Calculated properties

the study of a defect (r²SCAN+rVV10, against HSE06's band edges) gives interstitial H in KBaNbS4 (Pnma) a defect formation energy E_f (EF at midgap, most favorable chemical potentials) of 1.35 eV.
the study of a defect (r²SCAN+rVV10, against HSE06's band edges) predicts that Sn on Se's site in Cd4TeSe3 (Pmm2) has a defect formation energy E_f (EF at midgap, most favorable chemical potentials) of 1.75 eV.
the study of a defect (r²SCAN+rVV10, against HSE06's band edges) gives a Mg interstitial (Mg_i) in ordered CdTe0.2Se0.8 (P3m1, #156) a defect formation energy E_f (EF at midgap, most favorable chemical potentials) of 1.27 eV and a ΔEf of the interstitial (EF at mid-gap, μ of the pure element) of -0.23 eV.
the study of a defect (r²SCAN, against HSE06's band edges) predicts that an Ag interstitial (Ag_i) in Cu2CdSnSe2S2 (C2, #5) has a defect formation energy E_f (EF at midgap, most favorable chemical potentials) of 1.12 eV and a ΔEf of the interstitial (EF at mid-gap, μ of the pure element) of 1.12 eV.